## methylated a-SiO2 representing SiOCH, with surface densities of 2.8 nm⁻² for Si-CH3 and 1.4 nm⁻² for OH, reaction O-H* + Ru(acac)3 → O-Ru(acac)2* + Hacac (Ru(acac)3 = tris(acetylacetonato)ruthenium) at a full inhibitor layer of (dimethylamino)trimethylsilane (bound by SiMe3(NMe2) + H* → SiC3H9* + C2H7N; 0.7 per nm²), cell footprint 1.45 nm², gas pressure set to 10 Pa
transition-state theory on r2SCAN+rVV10 results
remark: not checked against measurements; an unconfirmed saddle; crowded by its periodic images; one patch of a glass that a learned potential made; the separated products may be too high; the slab may have a lower form; with estimated vibrations
lg(r_net / s⁻¹) per site, competing pathways excluded, T = 150 °C: -16.0
lg(r_net / s⁻¹) per site, competing pathways excluded, T = 250 °C: -13.0
lg(r_net / s⁻¹) per site, competing pathways excluded, T = 350 °C: -11.1

## amorphous Al2O3 with 7.2 OH per nm², reaction O-H* + acetone → O-(acetone·H)*, 1.11 nm² cell, gas at 10 Pa
transition-state theory on HSE06-D3(BJ)//r2SCAN+rVV10 results
remark: r2SCAN+rVV10 missed its lab check on sticking probabilities; includes a surface proton's move; one patch of a glass that a learned potential made; the product can fall back, so it assumes a further step that takes 1 s; the slab has a lower form; with estimated vibrations
lg(r_net / s⁻¹) per site, competing pathways excluded, T = 150 °C: -17.0
lg(r_net / s⁻¹) per site, competing pathways excluded, T = 250 °C: -16.7
lg(r_net / s⁻¹) per site, competing pathways excluded, T = 350 °C: -16.5
lg(r_net / s⁻¹) per site, competing pathways excluded, T = 450 °C: -16.3

## amorphous Si3N4 with 4.3×10¹⁴ cm⁻² NH2 and 4.3×10¹⁴ cm⁻² NH, reaction [C6H5S]* + Ru(tmm)(CO)3 → [C6H5S]Ru(tmm)(CO)2* + CO (Ru(tmm)(CO)3 = tricarbonyl(trimethylenemethane)ruthenium) at a full inhibitor layer of benzenethiol (bound by PhSH + NH2* → C6H5S* + NH3; 3.4 per nm²), less one molecule per cell,, cell footprint 1.16 nm², gas pressure set to 10 Pa
transition-state theory on rev-vdW-DF2//r2SCAN+rVV10 results
remark: not checked against measurements; its edge-sharing tetrahedra may be unusually reactive; no saddle was found; one patch of a glass that a learned potential made; the products lie above the transition state; the slab has a lower form; with estimated vibrations
lg(r_net / s⁻¹) per site, competing pathways excluded, T = 150 °C: -20.4
lg(r_net / s⁻¹) per site, competing pathways excluded, T = 250 °C: -16.4
lg(r_net / s⁻¹) per site, competing pathways excluded, T = 350 °C: -13.6

## clean tungsten (110) surface, reaction HfCl4 → HfCl3* + Cl* at a full inhibitor layer of diethyl sulfide (bound by Et2S → C2H5S* + C2H5*; 2.7 per nm²), cell footprint 1.48 nm², gas pressure set to 10 Pa
transition-state theory on r2SCAN+rVV10 results
remark: not checked against measurements; from a constrained structure, not a true saddle; the product can fall back, so it assumes a further step that takes 1 s; the top may be a constrained point on the way into the layer; with estimated vibrations
lg(r_net / s⁻¹) per site, competing pathways excluded, T = 150 °C: -3.6
lg(r_net / s⁻¹) per site, competing pathways excluded, T = 250 °C: -4.7
lg(r_net / s⁻¹) per site, competing pathways excluded, T = 350 °C: -6.2

## clean ruthenium (0001) surface, reaction Ru(chd)(CO)3 → Ru(chd)(CO)2* + CO* (Ru(chd)(CO)3 = tricarbonyl(1,3-cyclohexadiene)ruthenium) at a full inhibitor layer of ethanol (bound by EtOH → C2H5O* + ½ H2; 5.7 per nm²), less one molecule per cell,, cell footprint 1.57 nm², gas pressure set to 10 Pa
transition-state theory on rev-vdW-DF2//r2SCAN+rVV10 results
remark: not checked against measurements; from a constrained structure, not a true saddle; the inhibitors move aside, over an unknown barrier; the rate leaves out the wait in a deeper state, so may be far too fast; the top may be a constrained point on the way into the layer; with estimated vibrations
lg(r_net / s⁻¹) per site, competing pathways excluded, T = 150 °C: -11.2
lg(r_net / s⁻¹) per site, competing pathways excluded, T = 250 °C: -9.7
lg(r_net / s⁻¹) per site, competing pathways excluded, T = 350 °C: -8.7

## amorphous HfO2 with 6.7 OH/nm², reaction O-H* + HfCp2Me2 → O-Hf(C5H5)Me2* + CpH (HfCp2Me2 = bis(cyclopentadienyl)dimethylhafnium) at a full inhibitor layer of bis(dimethylamino)dimethylsilane (bound by SiMe2(NMe2)2 + H* → SiC4H12N* + C2H7N; 1.7 per nm²), cell footprint 1.19 nm², gas pressure set to 10 Pa
transition-state theory on optB88-vdW//r2SCAN+rVV10 results
remark: not checked against measurements; an upper limit; from a constrained structure, not a true saddle; includes a rearrangement of the surface; one patch of a glass that a learned potential made; the final products' energy is unknown; the true top may be higher; with estimated vibrations
lg(r_net / s⁻¹) per site, competing pathways excluded, T = 150 °C: -24.2
lg(r_net / s⁻¹) per site, competing pathways excluded, T = 250 °C: -20.1
lg(r_net / s⁻¹) per site, competing pathways excluded, T = 350 °C: -17.3

## clean copper (111) surface, reaction C3H7Cl2Si* → C3H7* + Cl2Si* at a full inhibitor layer of trichloro(propyl)silane (bound by Si(nPr)Cl3 → SiC3H7Cl2* + Cl*; 2.0 per nm²), 1.48 nm² surface unit cell
transition-state theory on r2SCAN+rVV10 results
remark: this method missed its lab check on layers' densities and losses; an unconfirmed saddle; the product can fall back, so it assumes a further step that takes 1 s; the products may lie far above their lowest places; with estimated vibrations
lg(r_net / s⁻¹) per site, competing pathways excluded, T = 150 °C: -17.7
lg(r_net / s⁻¹) per site, competing pathways excluded, T = 250 °C: -14.3
lg(r_net / s⁻¹) per site, competing pathways excluded, T = 350 °C: -12.0
lg(r_net / s⁻¹) per site, competing pathways excluded, T = 450 °C: -10.4

## clean molybdenum (110) surface, reaction SiH3(NiPr2) → SiH2(NiPr2)* + H* (SiH3(NiPr2) = (diisopropylamino)silane) at a full inhibitor layer of (dimethylamino)trimethylsilane (bound by SiMe3(NMe2) → SiC5H14N* + ½ H2; 2.0 per nm²), cell footprint 1.54 nm², gas pressure set to 10 Pa
transition-state theory on rev-vdW-DF2//r2SCAN+rVV10 results
remark: not checked against measurements; an upper limit; its electronic state is in doubt; other bonds change too; the inhibitors move aside, over an unknown barrier; with estimated vibrations
lg(r_net / s⁻¹) per site, competing pathways excluded, T = 150 °C: 4.3
lg(r_net / s⁻¹) per site, competing pathways excluded, T = 250 °C: 4.3
lg(r_net / s⁻¹) per site, competing pathways excluded, T = 350 °C: 4.3

## clean (100)-oriented TiN surface, reaction Ru(dmbd)(CO)3 → Ru(dmbd)(CO)2* + CO* (Ru(dmbd)(CO)3 = tricarbonyl(2,3-dimethylbutadiene)ruthenium) at a full inhibitor layer of aniline (bound by aniline → C6H6N* + ½ H2; 4.5 per nm²), cell footprint 1.78 nm², gas pressure set to 10 Pa
transition-state theory on r2SCAN+rVV10 results
remark: not checked against measurements; from a constrained structure, not a true saddle; its electronic state is in doubt; the final products' energy is unknown; the inhibitors move aside, over an unknown barrier; with estimated vibrations
lg(r_net / s⁻¹) per site, competing pathways excluded, T = 150 °C: -43.2
lg(r_net / s⁻¹) per site, competing pathways excluded, T = 250 °C: -35.5
lg(r_net / s⁻¹) per site, competing pathways excluded, T = 350 °C: -30.2